{"formula": "Cu2CdSiSSe3", "sg": "Cm", "xc": "HSE", "highest Γ-point phonon frequency of the simulation cell [cm^-1]": 477.9}
{"formula": "sodium oxide", "sg": "P4_2/mnm", "xc": "MACE-MPA-0+D3(BJ) (machine-learned potential)", "highest Γ-point phonon frequency of the simulation cell [cm^-1]": 384.1}
{"formula": "Cd3SSe2", "sg": "Cm", "xc": "PET-MAD-S 1.6 (machine-learned potential)", "highest Γ-point phonon frequency of the simulation cell [cm^-1]": 267.8}
{"formula": "CsRbCdZn2O4", "sg": "Cm", "xc": "HSE", "highest Γ-point phonon frequency of the simulation cell [cm^-1]": 480.8}
{"formula": "barium titanium tin sulfide Ba2TiSnS6", "sg": "R-3", "xc": "PET-OMat-S (machine-learned potential)", "highest Γ-point phonon frequency of the simulation cell [cm^-1]": 343.7}
{"formula": "WSSe", "sg": "Cm", "xc": "GFN1-xTB (tight binding)", "remark": "doubtful: it relaxed to a cell whose proportions differ from the given one's by over 8%", "highest Γ-point phonon frequency of the simulation cell [cm^-1]": 423.9}
{"formula": "Ta-Nb-Ni-Ga compound TaNb3Ni4Ga4", "sg": "P-43m", "xc": "HSE", "highest Γ-point phonon frequency of the simulation cell [cm^-1]": 277.6, "energy of mixing ΔE_mix (reference states: TaNiGa and NbNiGa, both in space group F-43m) [meV atom⁻¹]": -0.187}
{"formula": "Ir-Pt compound IrPt5", "sg": "P4/mmm", "xc": "MACE-MPA-0 (machine-learned potential)", "highest Γ-point phonon frequency of the simulation cell [cm^-1]": 177.3}
{"formula": "MnPbF6", "sg": "P-1", "case": "on the lattice of MnSnF6", "xc": "r²SCAN", "highest Γ-point phonon frequency of the simulation cell [cm^-1]": 611.1, "largest local spin magnetic moment μ_spin [μB]": 2.572}
{"formula": "Ga2BN2As", "sg": "Imm2", "xc": "GGA-PBEsol", "highest Γ-point phonon frequency of the simulation cell [cm^-1]": 828.1}
{"formula": "In2Al2Te5S", "sg": "Cm", "xc": "HSE06+D3(BJ)", "highest Γ-point phonon frequency of the simulation cell [cm^-1]": 418.5}
{"formula": "Zr-Ta compound Zr4Ta", "sg": "P-1", "xc": "PET-OMat-S (machine-learned potential)", "highest Γ-point phonon frequency of the simulation cell [cm^-1]": 153.9}